{"formula": "GaAgLa", "sg": "C2/m", "xc": "DFT-r2SCAN", "per-atom electron population of the occupied Ga(4s) states": 1.2, "normalized first moment of the occupied Ga 4s projected density of states about EF [eV]": -6.24, "per-atom electron population of the occupied Ga(4p) states": 2.3, "normalized first moment of the occupied Ga 4p projected density of states about EF [eV]": -1.91}
{"formula": "Ca3SiO4Cl2", "sg": "P21/c", "xc": "DFT-r2SCAN", "⟨V_Bader⟩(Ca) [Å³]": 12.8, "⟨V_Bader⟩(Si) [Å³]": 2.8, "⟨V_Bader⟩(O) [Å³]": 16.6, "⟨V_Bader⟩(Cl) [Å³]": 32.2}
{"formula": "NbCrBa2S6", "sg": "C2/m", "xc": "DFT-r2SCAN", "average partial charge on barium by Bader partitioning [e]": 1.55, "average partial charge on chromium by Bader partitioning [e]": 1.40, "average partial charge on niobium by Bader partitioning [e]": 2.07, "average partial charge on sulfur by Bader partitioning [e]": -1.09}
{"formula": "Zn2RbCsSb2", "sg": "P-3m1", "xc": "r2SCAN+rVV10 shifted to the HSE06 gap", "calculated onset–gap separation (E_onset − E_gap) [eV]": 0.03, "E_onset (direct absorption, α = 10/μm) [eV]": 1.55, "limiting efficiency of a 0.5-micrometre-thick solar cell based on the direct absorption spectrum [%]": 31.8}
{"formula": "SrMnInBr5", "sg": "C2/c", "xc": "r2SCAN+U+rVV10", "per-atom electron population of the occupied Mn(3d) states": 5.2, "VBM-referenced center of mass of the occupied Mn 3d partial DOS [eV]": -3.38, "per-atom electron population of the occupied In(5s) states": 2.0, "VBM-referenced center of mass of the occupied In 5s partial DOS [eV]": -1.98, "per-atom electron population of the occupied In(5p) states": 0.8, "per-atom electron population of the occupied Br(4p) states": 5.6}
{"formula": "C14H11LiO4", "sg": "P-1", "xc": "r2SCAN+SOC", "valence-band spin splitting [meV]": 0.00, "valence-band spin-splitting constant [eV Å]": 0.00, "spin splitting of the conduction band [meV]": 0.00, "SOC-induced spin-splitting parameter α (conduction band) [eV Å]": 0.00}
{"formula": "Ca2Ni4GeSi3", "sg": "P-4m2", "xc": "DFT-r2SCAN", "C11 [GPa]": 201, "C12 [GPa]": 50.8, "C13 [GPa]": 94.0, "C33 [GPa]": 175, "C44 [GPa]": 68.2, "C66 [GPa]": 41.3}
{"formula": "MgHf2Cu2", "sg": "P4/mbm", "xc": "DFT-r2SCAN", "enthalpy of formation [eV/atom]": -0.11}
{"formula": "InCe3S6", "sg": "P21212", "xc": "DFT-r2SCAN", "cell volume per atom [Å^3/atom]": 23.4}
{"formula": "Hg2SeS", "sg": "I-42d", "xc": "r2SCAN+rVV10", "⟨V_Bader⟩(Hg) [Å³]": 26.2, "⟨V_Bader⟩(Se) [Å³]": 30.3, "⟨V_Bader⟩(S) [Å³]": 26.2}
{"formula": "Cs2NiFeS4", "sg": "Fddd", "xc": "r2SCAN+rVV10 shifted to the HSE06 gap", "n (E ∥ a, λ = 589 nm)": 2.49, "real part of the refractive index for E ∥ b at 589 nm": 2.89, "refractive index along the c axis at 589 nm": 2.66}
{"formula": "Pd5MnGe", "sg": "P4/mmm", "xc": "DFT-r2SCAN", "cell volume per atom [Å^3/atom]": 15.5}
{"formula": "UAc2As2N2", "sg": "C2/m", "xc": "DFT-r2SCAN", "calculated SOC-corrected minimum direct gap [eV]": 0.72}
{"formula": "NiFeSe4", "sg": "P21/c", "xc": "DFT-r2SCAN", "shear modulus [GPa]": 76.0, "Young's modulus [GPa]": 178, "Poisson's ratio ν": 0.17, "crystal density [g/cm3]": 6.95, "bulk modulus of elasticity [GPa]": 90.6, "universal elastic anisotropy (AU)": 0.10}
{"formula": "Y5Si2Sb2", "sg": "Cmce", "xc": "r2SCAN+rVV10", "absorptive part of the interband relative permittivity at 0.5 eV": 25, "absorptive part of the interband relative permittivity at 0.75 eV": 17, "absorptive part of the interband relative permittivity at 1 eV": 17, "absorptive part of the interband relative permittivity at 1.25 eV": 12, "absorptive part of the interband relative permittivity at 1.5 eV": 14, "absorptive part of the interband relative permittivity at 2 eV": 16}
{"formula": "MnMg6S8", "sg": "Fm-3m", "xc": "DFT-r2SCAN", "minimum Mn–S interatomic distance [angstrom]": 2.40, "minimum Mg–S interatomic distance [angstrom]": 2.58}